Computed values

When a neutral hydrogen interstitial defect in tetragonal Rb2NaScBr6 (rubidium sodium scandium bromide) (I4/m) (30-atom supercell, referenced to the pure elements) is calculated with r²SCAN, the E_f is 2.31 eV.
When the (11-20) face of trigonal BeCdHgS3 (beryllium cadmium mercury sulfide) (P3m1) (film 7.8 angstroms in thickness) is calculated with r²SCAN, the γ_surf is 0.17 J m-2.
We ran HISS on the (0001) face of trigonal Pt2Ag intermetallic (P-3m1) (film 14.0 angstroms in thickness) and found that its DOS near EF (about ±0.2 eV) is 0.516 states/eV per atom.
When trigonal Zr3TiPd12 intermetallic (P-3m1) is calculated with r²SCAN, the volume is 15.7 Å³ per atom.
We ran r²SCAN on Se substituting for P (site 3 of 3) in In2NP (Cm) (1 in 9) and found that its length of lattice vector a is 14.35 angstrom, its b is 3.858 angstrom, its lattice constant c is 9.204 angstrom, its ⟨d⟩ from the doped site to its 4 NNs is 2.662 angstrom and its volume change per atom is 1.090 %.
When trigonal IrLaO6Sb (P312) is calculated with GGA-PBEsol, the DOS near EF (about ±0.4 eV) is 0.477 states/eV per atom, the spin polarisation in the vicinity of the Fermi level is -39.93 % and the highest spin magnetic moment among all atomic sites is 0.509 μ_B.
When the (10-10) face of rhombohedral BaSrTe2 (barium strontium telluride) (R-3m) (film 8.3 angstroms in thickness) is calculated with HSE03, the calculated smallest valence-to-conduction band gap at the same k-point is 1.263 eV.
We ran r2SCAN+rVV10 on the (110) face of tetragonal VN (vanadium nitride) (I4_1md) (film 6.6 angstroms in thickness) and found that its calculated smallest valence-to-conduction band gap at the same k-point is 0.271 eV.
When a ruthenium-for-gallium substitution (site 1 of 2) in monoclinic In3Ga2Al3P8 (indium gallium aluminum phosphide) (Cm) (1/4 substitution) is calculated with GGA-PBEsol (remark: doubtful), the net μ_spin per cell is 0.106 μ_B and the highest spin magnetic moment among all atomic sites is 0.037 μ_B.
When orthorhombic Mn2Pt6Ni intermetallic (Fmmm) is calculated with r²SCAN (remark: not the ground state), the magnetization M is 1.11 μB/atom.
When the (110) surface of TiNbVIr (F-43m) (10.9 Å film) is calculated with GGA-PBEsol, the γ_surf is 2.70 J m-2.
We ran r2SCAN+D3(BJ) on monoclinic Hf2S4Se2Zr (Cm) and found that its volume is 23.5 Å³ per atom.
When the (100) face of tetragonal CrIr2Rh intermetallic (I4/mmm) (film 7.5 angstroms in thickness) is calculated with GGA-PBEsol, the work function Φ is 5.17 eV.
We ran HSE06 on the (100) face of orthorhombic Mg2Zn3S5 (magnesium zinc sulfide) (Imm2) (film 5.8 angstroms in thickness) and found that its E_vac − E_VBM is 6.76 eV.
We ran LDA on a neutral hydrogen interstitial defect in hexagonal Ni6InSb (nickel indium antimonide) (P-6m2) (24-atom supercell, referenced to the pure elements) (remark: doubtful: it includes the strain energy of another functional's geometry) and found that its E_f is -0.70 eV.
We ran GGA-PBEsol on monoclinic CaSn2Se3 (calcium tin selenide) (C2/m) (remark: doubtful: it relaxed to a cell whose proportions differ from the given one's by over 8%) and found that its mh* (harmonic average over directions) is 0.119 m₀.